Simulation summary

crystal	space group	case	theory	result
PbZrO3	Amm2	+1.5% uniaxial strain along [001]	DFT-r2SCAN	CBM effective mass 0.37 m_e
Fe4CoPd3B4	Amm2	-	DFT-PBEsol	enthalpy of formation -0.2 eV per atom
Ag2Cu7	Immm	-	DFT-r2SCAN	lowest q = 0 optical phonon frequency ν_opt (minus sign if imaginary) 57.10 cm⁻¹
W2Sn3S2Se8	P3m1	-	r2SCAN+rVV10	D(E) averaged from about 0.4 eV below to about 0.4 eV above EF 0.252 states/eV per atom